Calculated properties

- P-3m1 PtS2(0001) on I-42d AgAlSe2(101): r2SCAN+rVV10 with HSE06 band edges valence-band offset (film minus the substrate) 0.0566 eV, conduction-band offset (film minus the substrate) -1.06 eV
- Pbam Ca2SnO4(010) on C2/c Ta2O5(100): r2SCAN+rVV10 with HSE06 band edges valence-band offset (film minus the substrate) -0.133 eV, conduction-band offset (film minus the substrate) -0.345 eV
- SmSF(001)/tetragonal BaTiO₃(100) heterojunction: r2SCAN+rVV10 with HSE06 band edges (remark: 4f levels left out) valence-band offset (film minus the substrate) 0.0893 eV, conduction-band offset (film minus the substrate) -1.16 eV
- BaF₂(111)/Na₃OCl(100) heterojunction, fit 3: r2SCAN+rVV10 with HSE06 band edges valence-band offset (film minus the substrate) -3.72 eV, conduction-band offset (film minus the substrate) 1.45 eV
- WS₂(0001)/CuGaSe₂(101) heterojunction: r2SCAN+rVV10 with HSE06 band edges valence-band offset (film minus the substrate) 0.268 eV, conduction-band offset (film minus the substrate) 0.408 eV
- Au₂O₃(010)/YAlO₃(001) heterojunction: r2SCAN+rVV10 with HSE06 band edges valence-band offset (film minus the substrate) 0.298 eV, conduction-band offset (film minus the substrate) -4.56 eV
- SrSe(100)/cubic ZnS(100) heterojunction: r2SCAN+rVV10 with HSE06 band edges valence-band offset (film minus the substrate) 0.252 eV, conduction-band offset (film minus the substrate) -0.213 eV
- MgF₂(110)/Y₂SiO₅(101̄) heterojunction: r2SCAN+rVV10 with HSE06 band edges valence-band offset (film minus the substrate) -3.67 eV, conduction-band offset (film minus the substrate) -0.594 eV